Computed values

## monoclinic C31P2S15F96 (#6)
HSE06 results
calculated bandgap energy: 1.53 eV

## SrSiO3 (P-1)
HSE06 results
calculated bandgap energy: 6.19 eV

## monoclinic Al9O16As (#4)
G0W0 with spin-orbit coupling results
calculated bandgap energy: 7.77 eV

## orthorhombic Cd2MgO3 (#36)
DD-RSH-CAM with spin-orbit coupling results
calculated bandgap energy: 3.45 eV

## monoclinic MgBi4O9 (#13)
HSE06 results
calculated bandgap energy: 2.38 eV

## rhombohedral Mg10ZnO11HF (#160)
HSE06 results
calculated bandgap energy: 4.43 eV

## orthorhombic TaInN2 (#33)
r2SCAN results
calculated bandgap energy: 2.39 eV

## CeBiHf10O24 (P1)
HSE06 results
calculated bandgap energy: 1.52 eV